r²SCAN+rVV10 predicts that a surface C atom (bonded to 3 H, and to F of the adsorbate; 0.8 Å above the adsorbate-free surface's top heavy atom) beside reacted F2 (split into CH3F (with CH3 from the slab, with no bond to the surface) and F (on Si)) on α-cristobalite-type SiO2(101) with 4.9 CH3/nm² attached to surface silicon atoms (θ = 0.61 nm⁻²) (remark: other products may be lower) has a C–H bond length of 1.09 Å and a C(surface)-F(adsorbate) bond distance of 1.40 Å.

DFT-r2SCAN gives a Zn atom (neighbours O at 1.88, 1.89, 1.92 and 2.11 Å; nearest metal Ga at 2.95 Å; 2.75 Å from the defect) at an O vacancy (charge +2; the missing O was bonded to 1 Ga and 3 Zn; nearest metals Zn at 2.0 Å, Zn at 2.5 Å, Zn at 2.7 Å, Ga at 2.8 Å and Ga at 3.1 Å) in amorphous In-Ga-Zn oxide (In:Ga:Zn = 1:3:6) (remark: such values missed their lab check; a learned potential made the glass; includes a lasting rearrangement of the glass) a ⁶⁷Zn quadrupole coupling C_Q (eQV_zz/h) of 24.5 MHz and a quadrupolar asymmetry parameter ηQ of 0.59.

DFT-PBEsol predicts that the Σ13 (510)[001] symmetric tilt grain boundary in fluorite NiSi2 (remark: not checked against measurements; a lower structure may exist; the cut leaves faces that lie above the crystal's plain ones) has a work of separation of 2.69 J/m^2.

r²SCAN+rVV10//rev-vdW-DF2 gives the Ru(0001) surface reaction step Al(CH3)2(s) + RuCl4(s) → Al(CH3)2Cl(s) + RuCl3(s), with (s) denoting an adsorbed surface species (remark: this method puts whole depositions too far uphill) a reaction energy relative to isolated adsorbed species, without coadsorbate interactions of 0.41 eV.

DFT (LDA) predicts that a 4-layer stack of InSe in AbbA BccB CaaC AbbA stacking (stacking listed bottom to top, anions in uppercase) (remark: not checked against measurements; the LDA lacks long-range dispersion) has a binding energy per interface between layers of 10.21 meV/Å².

B2GP-PLYP-D3(BJ)//ωB97X-D3(BJ) predicts that F⁺ fragment ion production via e⁻ + SiHFI → SiHI + F⁺ + 2e⁻ in the gas phase (remark: not checked against measurements) has an Eth (thermochemical, 0 K) of 22.44 eV.

HSE06+rVV10 on r²SCAN+rVV10 geometries predicts that one Mg atom on free-standing pristine hexagonal bilayer SiO2 (where it lands, in a periodic sheet of 84 atoms) has an ε_HOMO relative to E_vac on the atom's side of -4.98 eV and a lowest unoccupied level relative to vacuum on the atom side of -2.28 eV.

r²SCAN ΔSCF on r²SCAN+rVV10 geometries predicts that an O atom (bonded to Mo, and to Ir of the surface) of intact adsorbed MoO2Cl2 on (2×2)-O_fcc/Ir(111) at θ_O = 0.25 (θ = 0.98 nm⁻²) (remark: its lab check passed, but had no case like this; a bond of the surface opens) has an O 1s binding energy (referenced to the Fermi level, calibrated to one measured line) of 529.77 eV.

DFT-r2SCAN predicts that a +2 charged peroxide defect (self-trapped holes) in amorphous indium gallium zinc oxide (In:Ga:Zn = 1:4:1) (in the few-Å vicinity of a VBM O atom, initially threefold coordinated (Ga 1.82 Å, Zn 2.00 Å, In 2.12 Å)) (remark: a learned potential made the glass; not checked against measurements, and a related check on crystals missed; a single hole may be bound too weakly; one site in one model; the holes would rather be in the valence band) has an effective U parameter (correlation energy) of 0.40 eV.

ωB97X-D3(BJ) gives the transition state of the gas-phase reaction HfCpCl3 + SiH(NH2)3 → HfHCl3 + Si(NH2)3(cyclo[CHCHCHCHCH]) (singlet path; second reactant: a molecular model of a hydride on nitride; surface modeled: silicon nitride) (remark: another of the model's groups binds in the highest saddle, which may lie too low) an unsigned imaginary frequency νi of 124 1/cm, a Hf–Si distance for the extra bond between the two reactants of 2.95 Å, a Mayer bond order of the additional Hf–Si bond between the two reactants of 0.27, a Hf–N distance for the extra bond between the two reactants of 2.27 Å, a Mayer bond order of the additional Hf–N bond between the two reactants of 0.54 and a total Hirshfeld charge of the reactant 1 fragment of -0.09 e.

harmonic transition-state theory on r²SCAN+rVV10//rev-vdW-DF2 predicts that cyclo[C(CH2CH3)CH2CH2CH2CH2]* → cyclo[C(CH2CH3)CH2CH2CH2CH]* + H* on Ru/Si-terminated CsCl-type RuSi(110) (remark: the same calculation in rev-vdW-DF2 missed its lab check on barriers) has a log10 of the forward rate constant in s⁻¹ at 200 °C of 11.8, a log10 of the forward rate constant in s⁻¹ at 300 °C of 12.2, a log10 of the forward rate constant in s⁻¹ at 400 °C of 12.5 and a base-10 logarithm of the per-site reverse rate constant in s⁻¹ at 300 °C and unit coverages of 10.0.

r²SCAN-D4//ωB97X-D3(BJ) gives the gas-phase dissociation TiH2Cl2 → TiH2Cl + Cl (remark: not checked against measurements) a bond dissociation energy at 0 K of 4.62 eV.